DFT results

At the r²SCAN+rVV10 level, HfSnO$_{4}$ (P2/c) shows an energy separation to the next conduction band at the CBM of 1.22 eV, a smallest separation ΔE$_{min}$ to the next band for near-edge hole states of 0.01 eV, a lowest hole effective mass in any crystal direction of 2.49 m_0, an effective hole mass m$_{h}$* along the direction of largest mass of 3.48 m_0, a depth of the highest opposite-spin valence state below the valence band maximum of 0.00 eV and a VB1–VB2 splitting at the VBM of 0.24 eV.

At the the Bethe-Salpeter equation for an X-ray absorption spectrum (on r²SCAN's bands) level, CsPbPS$_{4}$ (Pnma) shows a P K-edge XANES first-peak cross section (BSE) of 0.87 Mb.

At the the Bethe-Salpeter equation (on r²SCAN's bands) level, Hf2TiO6 (P42/mnm) shows a BSE-calculated electron–hole binding energy of the lowest-lying spin-singlet exciton of 0.701 eV, an exciton singlet–triplet splitting of 78.2 meV and a splitting between the lowest singlet and the lowest bright exciton of 435 meV.

At the HSE06 level, ordered CdSnAs$_{0.5}$P$_{1.5}$ (C2) shows a computed E$_{g}$ (direct) of 0.91 eV.

According to r²SCAN+rVV10, CsAsTe2 (P21/c) has a magnetic moment of 0.00 μ_B/atom.

At the r2SCAN level, YNiIn (P-62m) shows a formation enthalpy of -0.55 eV atom⁻¹.

At the Meep, on r²SCAN level, Ho$_{6}$HgSe$_{4}$ (Cmcm) shows a wire-grid PER at 365 nm of 13.3 dB and a wire-grid polarizer transmittance at 365 nm of 64 %.

According to Boltzmann equation in PET-OMAD, on a structure that the potential relaxed and DFT didn't, TaON (P2$_{1}$/c) (temperature: 300) has a coherence fraction κ$_{C}$/κ$_{L}$ at 300 K (MLIP, BTE) of 1.34 %, a four-phonon scattering fraction for heat-carrying phonons at 300 K (BTE, MLIP) of 2.9 %, a thermal-conductivity-weighted median phonon mean free path at 300 K from the BTE with a machine-learning interatomic potential of 62.0 nm, a 300 K lattice thermal conductivity (LTC) along a from the Peierls–Boltzmann equation using a machine-learned potential of 21.71 W/m-K, a lattice thermal conductivity along the b axis at 300 K from the Boltzmann transport equation with a machine-learning potential of 23.89 W/m-K and a lattice contribution to the c-axis thermal conductivity at 300 K from Boltzmann transport theory with a machine learning potential (MLP) of 24.13 W/m-K.

According to r2SCAN, the (11-21) surface of CaAg2Al3 (P6/mmm) has a surface energy σ of 1.08 J m-2.

At the r²SCAN+rVV10 level, Tl2AlF5 (P4/mmm) shows a theoretical density of 6.23 g/cm3, an energy above the lowest-energy combination of other phases of 25 meV atom⁻¹ and a cohesive energy E$_{c}$ of 4.52 eV atom⁻¹.

At the Boltzmann equation in the hybrid HSE06 level, Y$_{2}$CTe (R-3m) (temperature: 300) (remark: without scattering by electrons; metallic, and in good metals electrons carry most of the heat; the lattice part leaves out scattering by electrons, so may be too high) shows a κ$_{l}$,avg (HSE06, T = 300 K) of 5.9 W/m-K, a phonon thermal conductivity κ$_{ph}$ in the direction where it is lowest, from the Boltzmann equation with HSE06 at 300 K of 5.30 W/m-K and a κ$_{L}$ anisotropy (max/min) at 300 K from the HSE06 phonon BTE of 1.35.

At the Boltzmann equation in PET-MAD, on a structure that the potential relaxed and DFT didn't level, Zn$_{2}$SiS$_{4}$ (I-42m) (temperature: 300) shows a MLIP-BTE ⟨κ$_{lat}$⟩ at 300 K of 12.65 W/m-K, a MLIP-BTE lattice thermal conductivity κ$_{L}$ in the best-conducting direction at 300 K of 15.54 W/m-K, a smallest eigenvalue of κ$_{lat}$ (ML potential, phonon BTE, T = 300 K) of 11.21 W/m-K, a max/min LTC anisotropy at 300 K (MLIP-BTE) of 1.39, an average isotopically pure lattice thermal conductivity at 300 K (BTE, machine-learning potential) of 13.18 W/m-K and a MLIP-BTE average phonon linewidth normalized by frequency at 300 K of 1.55 %.